Calculated properties

## exchange reaction Si(CH3)4(g) + Si2H6(g) → SiH(CH3)3(g) + CH3SiH2SiH3(g)
transition-state theory with Eckart tunneling on CCSD(T)//ωB97X-D3(BJ) results
remark: not checked against measurements
base-10 logarithm of the limiting high-pressure rate constant k∞ in cm³ molecule⁻¹ s⁻¹ at 100 °C: -56.8
base-10 logarithm of the limiting high-pressure rate constant k∞ in cm³ molecule⁻¹ s⁻¹ at 200 °C: -47.9
base-10 logarithm of the limiting high-pressure rate constant k∞ in cm³ molecule⁻¹ s⁻¹ at 300 °C: -42.0
base-10 logarithm of the limiting high-pressure rate constant k∞ in cm³ molecule⁻¹ s⁻¹ at 400 °C: -37.9

## the gas-phase reaction CoCp(CO) + C6H5OH → CoH(OC6H5)Cp(CO), second reactant: a molecular model of a phenolic hydroxyl; surface modeled: an oxidised carbon mask, or a resist
transition-state theory with Eckart tunneling on PBE0-D3(BJ)//ωB97X-D3(BJ) results
remark: not checked against measurements; needs a change of spin, so may be far slower
log10 of the high-pressure rate constant k∞ (cm³ molecule⁻¹ s⁻¹) on the singlet potential energy surface at T = 100 °C: -29.7
log10 of the high-pressure rate constant k∞ (cm³ molecule⁻¹ s⁻¹) on the singlet potential energy surface at T = 200 °C: -27.0
log10 of the high-pressure rate constant k∞ (cm³ molecule⁻¹ s⁻¹) on the singlet potential energy surface at T = 300 °C: -25.1
log10 of the high-pressure rate constant k∞ (cm³ molecule⁻¹ s⁻¹) on the singlet potential energy surface at T = 400 °C: -23.8

## the gas-phase reaction WF6 + cyclo[OSiH2OSiH2OSiH2] → W(OSiH2OSiH2OSiH2F)F5, second reactant: a molecular model of a siloxane ring of three Si; surface modeled: silica
transition-state theory with Eckart tunneling on r2SCAN-D4//ωB97X-D3(BJ) results
remark: not checked against measurements; part of the path wasn't followed, so the barrier may be higher
base-10 logarithm of the limiting high-pressure rate constant k∞ in cm³ molecule⁻¹ s⁻¹ at 100 °C: -24.8
base-10 logarithm of the limiting high-pressure rate constant k∞ in cm³ molecule⁻¹ s⁻¹ at 200 °C: -22.6
base-10 logarithm of the limiting high-pressure rate constant k∞ in cm³ molecule⁻¹ s⁻¹ at 300 °C: -21.2
base-10 logarithm of the limiting high-pressure rate constant k∞ in cm³ molecule⁻¹ s⁻¹ at 400 °C: -20.1

## silylation channel of the gas-phase Nb(CH3O)5 + Si2H6 reaction leading to Nb(CH3O)4(SiH3) + SiH3OCH3
transition-state theory with Eckart tunneling on PW6B95-D3(BJ)//ωB97X-D3(BJ) results
remark: not checked against measurements
base-10 logarithm of the limiting high-pressure rate constant k∞ in cm³ molecule⁻¹ s⁻¹ at 100 °C: -25.4
base-10 logarithm of the limiting high-pressure rate constant k∞ in cm³ molecule⁻¹ s⁻¹ at 200 °C: -23.4
base-10 logarithm of the limiting high-pressure rate constant k∞ in cm³ molecule⁻¹ s⁻¹ at 300 °C: -22.0
base-10 logarithm of the limiting high-pressure rate constant k∞ in cm³ molecule⁻¹ s⁻¹ at 400 °C: -21.0